Computed values

trigonal In₂GaSb₃ (No. 156), (112̄0) slab, 6.8 Å film / PET-OMAD-S (machine-learned potential) / surface energy 0.44 J/m²
rhombohedral ScInO₃ (No. 148), (0001) slab, 9.6 Å film / GGA-PBEsol / surface energy 1.21 J/m²